DFT results

| Compound | Symmetry | System | Theory | Remark | Result | measured |
|---|---|---|---|---|---|---|
| Ag2CoMnO4 | I-4m2 | - | PW91 | - | cell volume per atom 11.8 Å3/atom | - |
| tetragonal LiCdPO$_{4}$ | I-4 | under biaxial strain of +1.6% in the (110) plane | GW (G₀W₀@PBE) | - | computed electronic band gap 5.42 eV | - |
| trigonal ScGdO$_{3}$ | P3m1 | - | PBEsol | - | net magnetic moment μ 1.40 Bohr magnetons per atom | - |
| orthorhombic AgBiO$_{2}$ | Pmc2$_{1}$ | (001) biaxial strain, ε$_{∥}$ = +2%, ε$_{⊥}$ = 0 | HSE06@PBE | - | computed smallest direct gap 1.782 eV | - |
| α-BFO | - | uniaxial strain ∥ [0001]: +3% | HSE03 | not the ground state | largest local spin magnetic moment μ$_{spin}$ 4.214 μB | unstrained BiFeO3 (R3c): ordered moment = 3.75 μB (for Fe) |
| sudburyite (palladium monoantimonide) | P6$_{3}$/mmc | - | LDA (VWN) | - | computed electronic band gap 0.00 eV | band gap = 0 eV (B8_1, a metal, no gap) |
| orthorhombic SnSi$_{2}$O$_{6}$ | C222 | - | AM05 | doubtful: it includes the strain energy of another functional's geometry | E$_{f}$ -2.08 eV/atom | - |
| rhombohedral Hg$_{4}$ZnTe$_{5}$ | R3m | - | PET-MAD-S 1.6 (machine-learned potential) | - | E$_{f}$ -0.28 eV/atom | - |